VMo3N4 in #164
functional: PET-OMat-S (machine-learned potential)
average volume per atom: 9.8 Å³/atom

AgHgIn6 in #187, under biaxial strain of -1% in the (0001) plane
functional: DFT-PBEsol
strain perpendicular to the (0001) plane: 0.943 %

MgZnGe2O6 in #146
functional: DFT (LDA)
heat of formation: -2.26 eV atom⁻¹

TaSi2C3 in #156, under biaxial strain of -1.6% in the (0001) plane
functional: DFT-r2SCAN
average volume per atom: 11.3 Å³/atom

Zn2SSe in P3m1, +2.25% biaxial strain in the (0001) plane
functional: DFT (LDA)
harmonic mean of the directional hole effective masses: 0.312 m₀
energy difference ΔE with respect to the unstrained lattice: 8.977 meV/atom
average in-plane stress (σxx + σyy)/2 (tensile > 0): 3.241 GPa

In2SbI in #186, (0001) plane strained biaxially by +2%, remaining dimensions unchanged
functional: DFT-HSE06
calculated electronic band gap: 1.01 eV

HfTiO4 in C2/m, +1.5% uniaxial strain along [010]
functional: DFT-PBEsol
average electron effective mass: 0.79 m₀

Cs2SnPbI6 in P4/mmm
functional: PET-MAD-S 1.6 (machine-learned potential)
remark: without LO-TO splitting
highest Γ-point phonon frequency: 123 cm⁻¹

α-quartz silica, under biaxial strain of +1.2% in the (0001) plane
functional: DFT-PBEsol
calculated electronic band gap: 5.64 eV
lab value: unstrained SiO2 (quartz, P3121): band gap = 9.0 eV (approximate)

NbCd in Pmma, +1% biaxial strain in the (001) plane
functional: CHGNet 0.3.0 (machine-learned potential)
average volume per atom: 19.5 Å³/atom

TiSn3S5Se3 in Pm
functional: optB88-vdW
average volume per atom: 24.0 Å³/atom

ZrPtS4 in #10, under biaxial strain of +0.8% in the (100) plane
functional: DFT-HSE06
calculated electronic band gap: 1.23 eV

HfSi2O6 in #21
functional: GLLB-SC
average electron effective mass: 0.61 m₀

orthorhombic magnesium silicon nitride, under biaxial strain of -1% in the (010) plane
functional: DFT-PBEsol
average electron effective mass: 0.36 m₀

V3CoAg3O8 in #2
functional: PBE+U
average volume per atom: 13.5 Å³/atom

ordered Sn0.4Ge0.6S in #12
functional: PET-OMat-S (machine-learned potential)
remark: without LO-TO splitting
highest Γ-point phonon frequency: 226 cm⁻¹

Ni2AlO4 in Fd-3m
functional: DFT-PBEsol
D_calc: 5.289 g/cm^3
mean nearest-neighbour distance: 1.854 Å
unit-cell edge length a: 8.059 Å
mean bond length between the Ni site and its 6 nearest neighbours: 1.981 Å

Pb2ZrSnO6 in #107
functional: DFT-PBEsol
heat of formation: -2.02 eV atom⁻¹

Au2PbHfO4 in #164
functional: DFT-r2SCAN
heat of formation: -1.33 eV atom⁻¹

Ru11Ni in P-6m2
functional: DFT-PBE
unit-cell edge length a: 2.713 Å
lattice parameter c: 25.54 Å
D_calc: 11.94 g/cm^3
mean nearest-neighbour distance: 2.634 Å

ordered Mg0.5Zn0.5O in #156, 12% unlike-species pairs, P3m1 ordering
functional: rigid-ion Morse (force field)
E_rel (reference: P3m1 ordering, 38% unlike pairs): 0.252 meV/atom

PtNiS2 in Pmmm, -1.5% biaxial strain in the (001) plane
functional: DFT-PBE
calculated electronic band gap: 0.00 eV

InBAs2 in #115, (001) plane strained biaxially by +4.5%, remaining dimensions unchanged
functional: DFT-r2SCAN
DOS within ~0.2 eV of EF: 0.022 states/eV per atom
energy difference ΔE with respect to the unstrained lattice: 41.29 meV/atom
average in-plane stress (σxx + σyy)/2 (tensile > 0): 6.600 GPa

Cs2Pb2Cl3Br3 in #25
functional: DFT-PBEsol
unit-cell edge length a: 5.744 Å
unit-cell parameter b: 8.089 Å
lattice parameter c: 8.191 Å
D_calc: 4.478 g/cm^3
mean nearest-neighbour distance: 3.026 Å